DFT results

Crystal, Symmetry, Case, Functional, Remark, Result
"SiO2(101) (α-cristobalite, OSiMe3: 2.4 nm⁻², OH: 2.4 nm⁻²)", -, "surface O atom (bonded to H and Si, and to Ta of the adsorbate; 3.4 Å below the adsorbate-free surface's top heavy atom) beside intact adsorbed TaF5, coverage = 0.61/nm2", r2SCAN+rVV10, one of several forms of this termination, O–H bond length 0.97 Å; O–Si bond length 1.69 Å; O–Ta bond length to the adsorbate 2.22 Å
amorphous InGaZnO4 (cooled at 3 K/ps), -, metal atom (of those within 4 Å) whose 1s level changes most at an O vacancy (charge +2), DFT-r2SCAN, "such values missed their lab check, which had only other elements; a learned potential made the glass; some sites include a lasting rearrangement of the glass", "average absolute ¹¹⁵In quadrupole coupling constant C_Q over 15 sites occupied by In 267 MHz; lowest absolute value of C_Q(¹¹⁵In) across 15 sites occupied by indium 94 MHz; maximum magnitude of the ¹¹⁵In quadrupolar coupling constant C_Q over 15 In sites 473 MHz; ¹¹⁵In C_Q magnitude std. dev. (1σ, 15 In sites) 113 MHz; 5-site mean of the magnitude of C_Q = eQV_zz/h for In-115 bound to 4 O 283 MHz; 7-site mean of the magnitude of C_Q = eQV_zz/h for In-115 bound to 5 O 272 MHz"
Ga at the Σ9 symmetric tilt grain boundary with [1-10] tilt axis and (221) habit plane in fcc Cu, -, A = 0.77 nm² per solute, RPBE, the same calculation in r2SCAN missed its lab check, "ΔE_seg for the most stable segregation site, bulk Cu substitutional reference (negative = attractive) -0.08 eV"
the aqueous cleavage of the Si-N bond of Si(OSiH3)(NH2)2-NHSiH3 (a cluster model of silicon oxynitride) by F⁻ with NH4⁺, -, "3 further explicit waters, etchant at 1 mol/L, its parts already together, associative path", ωB97M-V/SMD//B3LYP-D4, "this method missed its lab check; probably overstates the barrier, as another protonated group would leave first; ωB97M-V's Si-N barriers are far below those from measured etch rates", gas-phase electronic energy component of the Gibbs free energy of activation at 25 °C 90.8 kJ/mol; contribution of implicit solvation to the free energy of activation at 25 °C -27.1 kJ/mol; contribution of the zero-point energy change to the free energy of activation at 25 °C -10.2 kJ/mol; thermal enthalpy contribution to the Gibbs free energy of activation at 25 °C -2.5 kJ/mol; entropic contribution (−TΔS‡) to the Gibbs free energy of activation at 25 °C 5.3 kJ/mol
reaction Ti(CH3CH(CH2)O)(CH3CH(CH3)O)3* → Ti(CH3CH(CH3)O)3* + CH3CH(CH2)O* on Si/Ti-terminated Ti5Si3(0001), -, -, rev-vdW-DF2, this method puts whole depositions too far uphill; the program warned about an electronic state, reaction energy with each species adsorbed separately -1.02 eV
C-type Y2O3, -, "N-vacancy pair (N_O–V_Y), charge +4, C1 symmetry, local vibrational mode: the 5th highest of 6, mostly of atoms other than the defect's N", DFT-r2SCAN, "its lab check passed, but had no case like this", isotopic shift in harmonic frequency on replacing the defect's ¹⁴N with ¹⁵N -1.9 cm^-1
interstitial H in amorphous Ga-Sn-O with an Ga/Sn atomic ratio of 1/1, -, mean across sites, DFT-r2SCAN, "a learned potential made the glass; probably too shallow; leaves out levels buried in the valence band, so may be too shallow", "EKS − E_CBM for the occupied H level, q = -1 -1.11 eV"
α-quartz GeO2, P3121, "Y on Ge's site next to a vacancy of O, charge 0, spin 1/2, about C1 symmetry, nucleus: O with 2 Ge at 1.74 to 1.76 Å, 3.36 Å from the atom with the most spin", PBEsol on HSE06 geometries, this charge is never the stable one, ¹⁷O Fermi contact term -8.40 MHz; anisotropic ¹⁷O hyperfine coupling constant b (A∥ = a + 2b) -2.53 MHz; oxygen-17 quadrupole coupling constant (QCC) -7.24 MHz; site spin magnetisation (Voronoi-cell integration) 0.023 electrons
pristine Ta(110), -, "surface Ta atom (bonded to H and 10 Ta, and to C and Al of the adsorbate; 0.1 Å above the adsorbate-free surface's top heavy atom) beside reacted AlMe3 (split into C2H5Al (on Ta), H (on Ta) and CH3 (on Ta)), coverage = 0.81/nm2", r2SCAN ΔSCF on r2SCAN+rVV10 geometries, "its lab check passed, but had no case like this; other products may be lower", Ta 4f7/2 core-level binding energy relative to EF (calibrated against one experimental peak) 22.27 eV; binding energy offset of the tantalum 4f7/2 photoemission peak from the substrate's own peak 0.70 eV; initial-state part of BE(Ta 4f7/2) − BE(substrate Ta 4f7/2) 0.78 eV; final-state (screening) contribution to the Ta 4f7/2 binding energy shift from the substrate line -0.08 eV
LaCl3(10-10), -, "reaction La* + 3 Cl* + Hdmae(g) → La vacancy + LaCl2(dmae)(g) + HCl(g) (dmae = 2-dimethylaminoethoxide) at a top La atom (originally bonded to 8 Cl), 1.96 nm² cell", HSE06-D3(BJ)//r2SCAN+rVV10, r2SCAN+rVV10 missed its lab check on which materials etch, overall reaction energy per removed atom 4.80 eV
InN (space group P6_3mc) doped with 4.5×10²⁰ cm⁻³ of C replacing 1.39% of the In atoms, -, "periodic charge-neutral dopants, lattice of the undoped crystal from r2SCAN, site point group m, no spin-orbit coupling", LAK on r2SCAN geometries, the same calculation in HSE06 missed its lab check, calculated Eg(charged) − Eg(neutral) for the undoped host with as many extra electrons in jellium -0.009 eV; increase in the absorption threshold energy on adding the same number of electrons to the undoped host in jellium 1.274 eV; conductivity effective mass of the undoped host with an equal electron concentration in jellium 0.325 m0; unscreened Drude plasma energy with the dopants replaced by jellium at the same free-electron density 1.37 eV
hydrogen adatom on niobium (100), -, -, DFT-PBEsol, not checked against measurements, "Ead, free-atom reference (negative for exothermic adsorption) -3.084 eV"
diamond-cubic Ge, "Fd-3m, No. 227", "As-Bi pair (As_Ge–Bi_Ge), total magnetic moment 1 μB for q = +1 and 0 μB for q = 0", HISS, one charge is never the lowest (negative U); it has rearranged away from the named sites; from an extrapolated curve; such values missed their lab check, "Franck–Condon shift dFC in charge state 0, from the geometry of charge state +1 0.58 eV"
amorphous Ga-Zn oxide (Ga:Zn = 1:2), -, "O vacancy holding one H (charge 0; as H on metal; the missing O was bonded to 4 Zn; nearest metals Zn at 1.5 Å, Zn at 1.6 Å, Zn at 1.8 Å, Zn at 2.4 Å and Zn at 3.5 Å)", DFT-r2SCAN, not checked against measurements; a learned potential made the glass; this form is never the stable one in HSE06, "square root of the second central moment of the full EPR spectrum due to In, Ga and H hyperfine interactions 5.4 mT; rms width of the whole ESR spectrum from In, Ga and H hyperfine coupling with the dominant nucleus omitted 1.6 mT; participation ratio (PR) of the spin density as a fraction of a roughly 160-atom cell 0.052"
zircon-type HfSiO4, -, "Cu-for-Hf substitution, total magnetic moment 1 μB for q = -2 and 0 μB for q = -3", HISS, -, mass-weighted structural difference ΔQ = (Σ mi ΔR_i²)^½ between charge states -2 and -3 2.20 amu^½ Å; maximum ionic displacement between the -2 and -3 charge states 0.13 Å
bare bixbyite In2O3(111), -, "Br atom (bonded to 2 In of the surface) of reacted HBr (split into Br (on In) and H (on O)), coverage 0.56 per nm²", r2SCAN on r2SCAN+rVV10 geometries, other products may be lower, initial-state Bader charge of Br (no core hole) -0.62 e; Bader charge of Br with the core hole (hole charge included) 0.05 e; extra electrons in the adsorbate's Bader volumes with the core hole relative to the ground state (overestimate of charge transfer) 0.32
cubic La2O3, -, "K at an interstitial site, μi = μi(pure element) for every species", DFT-HSE06, a lower state may be missing; not checked against measurements, ΔHf (EF = E_VBM + Eg/2) 1.45 eV; most stable charge state with the Fermi level at midgap 1 e; defect formation energy of the +1 charge state for EF at the valence band edge -1.02 eV
diamond cubic Si, -, "S-F pair (S_Si–F_i), charge 0, spin 1/2, about Cs symmetry, nucleus: Si with 4 Si at 2.36 to 2.37 Å, 8.06 Å from the atom with the most spin", r2SCAN on HSE06 geometries, probably depends on the cell's size; sensitive to the k-mesh, site spin magnetisation (Voronoi-cell integration) 0.007 electrons
Al vacancy near the interface of pseudomorphic Al0.5Ga0.5N on GaN(0001), -, "d = 4.1 Å from interface 1 into Al0.5Ga0.5N, the Ga face (0001) of GaN against Al0.5Ga0.5N, 4-fold N coordination", DFT-HSE06, one site in one model; a metastable level; a broken-symmetry spin state; this method missed its lab check, "defect level above the GaN VBM for a change of charge from +1 to 0 with atoms frozen in the initial-state geometry 1.08 eV; reorganisation energy released in charge state 0 after vertical charge transition from +1 0.37 eV; defect level above the GaN VBM for a change of charge from 0 to +1 with atoms frozen in the initial-state geometry 0.35 eV; reorganisation energy released in charge state +1 after vertical charge transition from 0 0.36 eV; mass-weighted atomic displacement on charge capture or emission, ΔQ (+1/0) 1.4 amu^½ Å"
β-Si3N4(0001) with 6.0 Si-H and 6.0 NH per nm², -, "O atom (bonded to Si of the surface; accepting an H bond from N) of reacted O3 (split into OH (with H from the slab, on Si), O (on Si) and O (on N)), coverage = 0.67/nm2", HSE06 ΔSCF on r2SCAN+rVV10 geometries, "its lab check passed, but had no case like this; other products may be lower; less sure, as electrons probably drifted into a level that the hole pulls down", "EB(O 1s) (adsorbate-free surface E_vac = 0, calibrated to one experimental line) 533.17 eV"
the aqueous equilibrium [Co(H2O)6]²⁺ + C10H8N2 ⇌ [Co(C10H8N2)(H2O)4]²⁺ + 2 H2O, -, "ligand, in any protonation state: 2,2′-bipyridine", ωB97M-V/C-PCM//B3LYP-D4 with no outer waters, the same calculation in ωB97M-V/SMD missed its lab check, lg K for complex formation at 25 °C 11.3
the reactant complex of the gas-phase protolysis InCl3 + H2O2 → In(OOH)Cl2 + HCl, -, singlet, r2SCAN-D4//ωB97X-D3(BJ), not checked against measurements, relative enthalpy ΔH at 298 K (isolated reactants taken as zero) -76.6 kJ/mol
monoclinic Ga2O3, -, "Zn-Zr pair (Zn_Ga–Zr_Ga), lowest-energy configuration for each charge state", DFT-HSE06, the supercell may bias an open shell's anisotropy; not checked against measurements, "change in formation energy per unit tensile biaxial strain in the (001) plane for charge state +1 with the Fermi level at the valence band maximum -250 meV/%; dE_f/dε (uniaxial stress ∥ [100], tensile ε > 0, q = +1, EF = E_VBM) -77 meV/%"
ZrN, "Fm-3m, No. 225", "Ar_i migration, Ar on the N sublattice in equilibrium, displaced N ejected, ambient 1 bar of Ar, dilute-limit, compound formation neglected", RPBE + harmonic transition-state theory on rescaled r2SCAN geometries and vibrations, "not checked against measurements; the small cell strains the interstitial, raising its energy; the small cell strains the saddle, raising its energy; one saddle of the network is mostly a move of host atoms, with an assumed prefactor", log10 permeability in atoms/(m·s) at 100 °C -175.7; log10 permeability in atoms/(m·s) at 400 °C -90.6; log10 permeability in atoms/(m·s) at 800 °C -51.1